Calculated properties

Calculations on the ligand transfer F* + AlCl(CH3)2 → Cl* + AlF(CH3)2, which hands Cl to the added Al atom (originally bonded to 5 F; already with 1 Cl in place of as many F) on α-AlF3(01-12) with one added AlF3 unit (1.92 nm² cell) with ωB97M-V//r2SCAN+rVV10 (remark: not checked against measurements) yield an adsorption energy of the reactant in the initial state, negative when bound of -2.16 eV, a reaction energy from the separated reactants to the separated products of 0.29 eV, an energy of the adsorbed product state with respect to the separated reactants of -2.45 eV and a desorption energy of the volatile product of 2.73 eV.
Calculations on the N–vacancy complex (N_{i}–Va_{Lu}) in Lu1 Si1 in Cmcm (in a hole beside the vacant site) with DFT (r2SCAN) (remark: not checked against measurements; probably only metastable against splitting into two defects) yield a formation energy above that of the most favorable N site, at the Lu-rich extreme where the formation energy of a native defect falls to zero of 5.41 eV, a formation energy above that of the most favorable N site, at the Si-rich extreme where the formation energy of a native defect falls to zero of 0.96 eV and a defect formation energy relative to the lowest-energy N site, with chemical potentials halfway between their extremes of 2.74 eV.
Calculations on the C–Zr complex (C_{O}–Zr_{Hf}) in Hf1 O2 in Pca21 (charge -2, at a 4-fold site of O, C1 symmetry, atom: the defect's C, with 3 Hf and 1 Zr as neighbours) with DFT (r2SCAN) yield a largest eigenvalue of the on-site force-constant matrix (all other atoms held fixed) of 28.8 eV/Å², an intermediate principal value of the onsite force-constant tensor Φii (all other atoms clamped) of 21.9 eV/Å² and a lowest eigenvalue of the single-atom Hessian (all other atoms frozen) of 19.4 eV/Å².
Calculations on Ta_2 on clean Ge(100)-p(2×2) with buckled dimers (most stable structure found, including reactions with the surface) with DFT (PBEsol) (remark: the same calculation in r2SCAN+rVV10 missed its lab check; may include a change of the surface itself; an atom lies within the surface; the lowest form lies wholly beneath the top layer; it reacts with the surface, and a lower structure may well be missing) yield an energy released per atom when isolated adatoms aggregate into the cluster (positive if exothermic) of -0.21 eV.
With harmonic transition-state theory on r2SCAN+rVV10//rev-vdW-DF2, we obtain for the reaction AlH3(N(CH3)3)* → AlH2(N(CH3)3)* + H* on Al-terminated Al3Ta(110) precovered with 3.6 N(CH3)2 per nm² (periodic surface cell of 1.4 square nanometres) (remark: the same calculation in rev-vdW-DF2 missed its lab check on clean surfaces' barriers; an adsorbed state may be short-lived; the layer rearranges into a higher form than its reference, and a lower one may exist; only an estimate, as no saddle converged; may be too fast, as any rise to the separated fragments isn't counted) a log10 of the forward rate constant in s⁻¹ at 200 °C of 12.7, a log10 of the forward rate constant in s⁻¹ at 300 °C of 12.2 and a log10 of the forward rate constant in s⁻¹ at 400 °C of 11.8.
Calculations on gaseous PtMe3(NH2) (name: amidotrimethylplatinum) with CCSD(T)//ωB97X-D3(BJ) (remark: not checked against measurements) yield a VIE of 8.41 eV, an adiabatic IE of 7.69 eV, an EA_v of 0.36 eV and an EA_adiab of 1.46 eV.
Calculations on substitutional Cd on the Si site (Cd_{Si}) in 4H-SiC (4H polytype, charge -1, spin 1/2, on the hexagonal site of Si, about C1 symmetry, nucleus: C with 4 Si at 1.88 to 1.89 Å, 2.87 Å from the atom with the most spin) with r2SCAN on HSE06 geometries yield a Voronoi atomic spin population ρ of 0.075 electrons.
Calculations on the Ru(10-10) surface carrying 2.2 adsorbed hydrogen atoms per nm², with no termination before adsorption (in-plane supercell area: 0.92 nm2) with r2SCAN+rVV10 (remark: its electronic state is in doubt; r2SCAN+rVV10's magnetism here may be an artefact) yield a number of broken back bonds per cell of 0.
Calculations on a surface O atom (bonded to Si, and to Si of the adsorbate; 0.3 Å below the adsorbate-free surface's top heavy atom) beside the adsorbed product of the step O-SiMe(OMe)2* + O3 → O-Si(OMe)2(OOOMe)* (earlier: SiMe(OMe)3 binds at O-H and loses OMe as MeOH) on OH-terminated α-cristobalite SiO2(101) bearing 4.9 single Si–OH groups per square nanometer (adsorbate coverage of 0.61 per nm²) with HSE06 ΔSCF on r2SCAN+rVV10 geometries (remark: its lab check passed, but had no case like this; the product may have lower forms) yield an EB(O 1s) (adsorbate-free surface E_vac = 0, calibrated to one experimental line) of 538.27 eV and an O 1s binding energy shift relative to the substrate peak of 0.31 eV.
Calculations on an extra Cr atom in hydrogenated amorphous silicon nitride (SiN:H) with 20% H (charge +2, Fermi level at mid-gap, mean over cells' lowest sites) with r2SCAN+rVV10 on r2SCAN geometries (remark: not checked against measurements; the glass is a bond-switching model; the guest binds to a flaw of the glass in some cells) yield an E_sol (ref. bulk Cr) of 1.86 eV and an E_sol vs. isolated Cr atom of -1.89 eV.
With r2SCAN on HSE06 geometries, we obtain for the N–N complex (N_{O}–N_{O}) in monoclinic ZrO2 (charge +1, spin 1/2, on the O site with 3 Zr at a mean 2.09 Å and the O site with 3 Zr at a mean 2.09 Å, about C1 symmetry, nucleus: Zr with 6 O at 2.04 to 2.30 Å and 1 N at 2.22 Å, 3.07 Å from the atom with the most spin) (remark: the isotropic part lacks core polarization; in a test radical the isotropic part was over 25% off the all-electron value) a ⁹¹Zr anisotropic hyperfine coupling constant b (A∥ = a + 2b) of -7.03 MHz.
With ωB97M-V/SMD//B3LYP-D4, we obtain for the aqueous cleavage of the Si-Si bond of SiH3-SiH3 (a cluster model of silicon) by water (no further explicit waters, etchant at 1 mol/L, direct path with no adduct) (remark: this method missed its lab check) an electronic energy of the transition state relative to the separated reactants (Si-O forms, Si-Si breaks and H transfer) of 149.2 kJ/mol and a product complex (PC) electronic energy relative to infinitely separated reactants of -77.2 kJ mol⁻¹.
Calculations on a regular Hf-O bond in the near-interface region of HfO2 on the (001) surface of Si (1.7 Å into the amorphous HfO2 from interface 1, the upper (001) face of Si against HfO2, total charge 0, reaction: among the atoms of Hf-O + H2O, a step that breaks Si-O, Hf-O and O-H and forms Si-O, Si-O and O-H) with DFT (r2SCAN) (remark: one path at one site in one model; a more direct path may be much lower; more than one step, with one saddle converged; not checked against measurements) yield an activation energy of the forward reaction of 1.52 eV and a reverse activation energy of 0.09 eV.
With DFT (r2SCAN), we obtain for an excess Li atom in non-crystalline Ru50Ti50 (relaxed from the largest voids, site-averaged) (remark: this method missed its lab check; a learned potential made the glass; some hops don't start from their lowest state; single hops understate the barrier to diffusion) a minimum single-hop barrier of 0.74 eV.
Calculations on a random distribution of nickel vacancies in Al1 Ni3 in Pm-3m (16% of Ni sites or 12.0 defects per 100 total sites, initial magnetic moments parallel) with LDA on PBEsol geometries (remark: any ferromagnetism of this host is weak, and may not be real; a cell changed shape, which a film might not allow) yield a magnetic moment magnitude averaged over atoms of 0.00 μB and a max. abs. site magnetic moment of 0.03 μB.
Calculations on the gas-phase dissociative ionization e⁻ + MoCl(NCMe)2 → MoCl(NCMe) + MeCN⁺ + 2 e⁻ (NCMe: acetonitrile) with B2GP-PLYP-D3(BJ)//ωB97X-D3(BJ) (remark: not checked against measurements; a ground state's spin is unsure) yield a minimum energy thermochemically required for the reaction at 0 K of 14.24 eV.
With r2SCAN+rVV10, we obtain for interstitial Fe in ZnTe in F-43m (remark: the guest may have taken a host atom's site) a Q_Bader(Fe), q = 0 of 0.38 e and a Q_Bader(Fe), q = -1 of 0.40 e.
With PBE0-D3(BJ) on r2SCAN+rVV10 geometries, we obtain for the reaction Si-Si + NH3 → Si-NH2 + H-Si of one molecule with one Si-Si bond in amorphous hydrogenated silicon-rich nitride (SiN:H) with 13 atomic percent hydrogen (simulation cell Si52N56H16) (one 2.37 Å bond taken for a low-energy product, attacked Si (3 N and 1 Si neighbours) and leaving Si (3 N and 1 Si neighbours at 98°, 98° and 117° to the bond)) (remark: the glass is a bond-switching model) a calculated supercell bandgap at the Γ point prior to insertion of the molecule of 3.99 eV, a calculated cell bandgap at the Γ point with the molecule adjacent, prior to reaction of 3.89 eV, a calculated band gap Eg at Γ for the transition structure of 3.37 eV and a calculated Γ-point band gap of the product supercell of 3.99 eV.
Calculations on an interstitial O2 molecule in amorphous In-Ga-Zn oxide (In:Ga:Zn = 2:1:2) (mean over sites beside voids) with HISS (remark: a learned potential made the glass; not checked against measurements, and a related check on crystals missed) yield a (-/2-) thermodynamic transition level below the conduction band edge of 0.82 eV.
Calculations on a trimethylindium molecule adsorbed on the bare (110) surface of InAs (coverage 0.64 per nm², reacted: split into InC2H6 (on As) and CH3 (on In), 1 In-C bond opened) with RPBE-D3//r2SCAN+rVV10 (remark: the same calculation in r2SCAN+rVV10 missed its lab check; other products may be lower) yield an E_ads for reactive adsorption from the gas phase (negative if exothermic) of -1.18 eV.
With ωB97X-D3(BJ), we obtain for the oxidative addition of SiH2Cl2 to Rh(hfac)(CO) in the gas phase, giving RhH(SiHCl2)(hfac)(CO) (hfac: hexafluoroacetylacetonate) a Si–H distance in the product (broken bond) of 2.13 Å, a BO_Mayer(Si–H) of the broken bond in the product of 0.17, a length of the new rhodium–silicon bond in the reaction product of 2.24 Å, a Mayer bond order between the newly bonded Rh and Si atoms in the product of 1.02, a length of the new rhodium–hydrogen bond in the reaction product of 1.55 Å and a Mayer bond order between the newly bonded Rh and H atoms in the product of 0.80.
With rev-vdW-DF2, we obtain for the sublimation Ga2(C7H17N2O)2(Me)4(s) → Ga2(C7H17N2O)2(Me)4(g) (C7H17N2O has SMILES CN(C)CC([O-])CN(C)C) (molecular crystal, space group P-1, Z = 1 per primitive cell, hypothetical packing taken from the In analogue, ordered model of a disordered crystal) (remark: this method missed its lab check on differences between like compounds; probably too high, as the crystal has no thermal expansion or disorder) an entropy of sublimation at 298 K and 1 bar of 238 J/(mol K).
With DFT (r2SCAN), we obtain for an In atom (bonded to 5 O; 3.97 Å from the defect) at two interstitial H from a split H2 (charge 0; as one H on metal and a hydroxyl; the metals nearest to either H are Zn at 1.8 Å, In at 2.0 Å, Zn at 2.5 Å, In at 2.6 Å and In at 2.6 Å) in amorphous oxide of In and Zn in the atomic ratio 2:1 (remark: such values missed their lab check, which had only other elements; a learned potential made the glass) a C_Q (e²qQ/h) of ¹¹⁵In of -96 MHz and a quadrupolar asymmetry parameter ηQ of 0.75.
Calculations on the gas-phase dissociation IrCp(vtms)(CO)⁻ → IrCp(vtms)⁻ (rearranged) + CO (vtms: vinyltrimethylsilane) with ωB97M-V//ωB97X-D3(BJ) (remark: not checked against measurements; far from the other functionals; the ion is at best metastable; a dipole-bound anion wouldn't show in this basis) yield a 0 K dissociation energy of 1.08 eV.
With DFT (r2SCAN), we obtain for O_i defect in amorphous In-Ga oxide, cation ratio In:Ga = 1:2 (where, in charge state 0, a peroxide bond joins an O with 1.91 and 1.94 Å bonds to Ga and an O with 1.99 and 2.03 Å bonds to Ga, EF at the conduction band bottom, referenced to half the energy of O2) (remark: a learned potential made the glass; not checked against measurements, and a related check on crystals missed; one site in one model; includes a lasting rearrangement of the glass) a formation energy in charge state -2 of -0.99 eV.
With BEEF-vdW on rev-vdW-DF2 geometries, we obtain for an ordered monolayer of the carboxylic acid C13H23F3O2 (R-COOH → RCOO* + ½ H2, R = 12,12,12-trifluorododecyl) on bare W(110) (4.72 molecules per nm², 1 per cell) (remark: not checked against measurements; a carboxylate has bent over, and binds through its carbon too) a grafting energy per molecule from the vapour onto the ungrafted surface (favourable when negative) of -2.37 eV.
With r2SCAN ΔSCF, we obtain for a Ga atom (with a share of the trapped electrons; neighbours O at 1.89, 1.93 and 1.98 Å; nearest metal In at 2.60 Å; 2.78 Å from the defect) at interstitial H (charge -1; as a hydroxyl; nearest metals Zn at 2.3 Å, Zn at 2.4 Å, Zn at 2.6 Å, Ga at 2.8 Å and Ga at 3.5 Å) in non-crystalline In–Ga–Zn oxide with [In]:[Ga]:[Zn] = 1:2:1 (remark: not checked against measurements; a learned potential made the glass; metals trap two of the electrons, and in HSE06 such forms are almost never as stable as charge +1; includes a lasting rearrangement of the glass; without the cell's charged background, about 0.2 eV higher per unit of positive charge) an EB(Ga 2p) − ⟨EB(Ga 2p, defect-free film)⟩ of -0.08 eV.
With one-shot HSE06 on r2SCAN+rVV10 orbitals and geometries, we obtain for a t-Hf0.5Zr0.5O2 (101) slab in vacuum (P42/nmc, 6 cation layers) (indexed on a 3.6 × 3.6 × 5.2 Å cell, Hf and Zr in alternate planes, bare, 2 Ga for Hf and 1 O vacancy per 45 Å² cell, dopants in the second cation layer) (remark: not checked against measurements; the doped film is only metastable; the k-mesh can miss a band edge) an IP (surface near the dopants) of 7.07 eV, an ionization potential on the side away from the dopants of 7.89 eV, an electron affinity Eea of the film face nearer the dopant atoms of 2.23 eV, a surface electron affinity on the side of the slab furthest from the dopant atoms of 3.04 eV and a calculated electronic band gap (counting any surface states) of 4.85 eV.
Calculations on OH⁻-mediated Al–O bond scission in the Al2O3 model cluster AlCl2(H2O)-OAl(OH)2(H2O) in water (hydrolytic pathway, 1 M etchant, 3 added explicit waters) with LC-ωPBE-D3(BJ)/SMD//B3LYP-D4 (remark: this method missed its lab check; the metal has fewer neighbors than in many solids, so may react far more easily than its film; the metal may hold too few waters; ωB97M-V's barriers on metals are below measured ones; forms with a further bridge, which can be much lower, were left out) yield a Gibbs free energy of activation ΔG‡ at 25 °C for the greatest climb from the reactants or any previously reached minimum of 24.0 kJ mol⁻¹ and a log10(k_Eyring/s⁻¹) per bond at 25 °C with 1 mol/L etchant of 8.6.
Calculations on the In_4 cluster on a 1T-HfS2 monolayer (unreacted adsorbed state) with rev-vdW-DF2 (remark: the same calculation in r2SCAN+rVV10 missed its lab check; a larger cell may hold a lower, longer shape) yield an energy change on going from the flat-lying to the heaped or upright form of 0.98 eV.
Calculations on As on Ga's site with added H near the interface of Al2O3 on cation-terminated In0.5Ga0.5As(001) (3.1 Å below interface 1 on the In0.5Ga0.5As side, top Al2O3/cation-terminated In0.5Ga0.5As(001) interface) with HISS (remark: one site in one model; the defect moves or rebonds away from this site; the passivant doesn't stay bonded at the defect; not checked against measurements) yield a H removal energy referenced to the free atom at EF = Ev + Eg of In0.5Ga0.5As (positive if bound) of 1.84 eV.
Calculations on F migration by the interstitial mechanism in NbB2 in P6/mmm (at the highest saddle for diffusion in three dimensions, F next to 2 B) with DFT (r2SCAN) (remark: the real crystal is probably full of vacancies, unlike this ideal one) yield an energy ħω of the lower of the two F modes transverse to the diffusion path (frozen lattice) of 43 meV and a higher vibrational energy ħω of F perpendicular to the migration path (host atoms fixed) of 82 meV.